{"compound": "CdHf2TeO8", "space_group": "Cmmm, orthorhombic", "method": "DFT-HSE06", "theoretical energy band gap [eV]": 3.79}
{"compound": "ZrAgGaAl", "space_group": "Pmmm", "method": "DFT-r2SCAN", "theoretical energy band gap [eV]": 0.00}
{"compound": "Li2AgMnBr6", "space_group": "P1", "method": "DFT-HSE06", "theoretical energy band gap [eV]": 0.00}
{"compound": "CaMnN2", "space_group": "Pnma, orthorhombic", "method": "DFT-HSE06", "theoretical energy band gap [eV]": 0.00}
{"compound": "CePH", "space_group": "P6_3/mmc, hexagonal", "method": "DFT-HSE06", "theoretical energy band gap [eV]": 0.85}
{"compound": "LaClF2", "space_group": "Cmcm", "method": "DFT-HSE06", "theoretical energy band gap [eV]": 6.74}
{"compound": "CaPtIn6", "space_group": "P4/mmm, tetragonal", "method": "DFT-r2SCAN", "theoretical energy band gap [eV]": 0.00}
{"compound": "Sr2BiMnS5", "space_group": "Cmc2_1, orthorhombic", "method": "DFT-r2SCAN", "theoretical energy band gap [eV]": 0.19}
{"compound": "Ba2MnRuO6", "space_group": "I4/mmm, tetragonal", "method": "DFT-HSE06", "theoretical energy band gap [eV]": 1.17}
{"compound": "K2ThTe3O12", "space_group": "Pnma, orthorhombic", "method": "DFT-HSE06", "theoretical energy band gap [eV]": 3.67}
{"compound": "CsAmMo2O8", "space_group": "Pccm, orthorhombic", "method": "DFT-HSE06", "theoretical energy band gap [eV]": 3.35}
{"compound": "LiCuFeO4", "space_group": "Imma, orthorhombic", "method": "r2SCAN+U", "theoretical energy band gap [eV]": 1.05}